Within DFT (PBEsol), the band of the O-H stretch of weakly hydrogen-bonded OH bonded to Si (the lower in wavenumber of 2 such; one mode per cell) at the reacting site after the step O-SiMe3* + ZnEt2 → O-ZnEt* + SiMe3Et (earlier: SiMe3(NMe2) binds at O-H and loses NMe2 as HNMe2) on OH-terminated α-cristobalite SiO2(101) with 4.9 single Si-OH groups per nm² (1.6 nm² cell) (remark: such values missed their lab check in r2SCAN+rVV10; the product may have lower forms) is found to have a harmonic vibrational frequency of 3496 cm-1.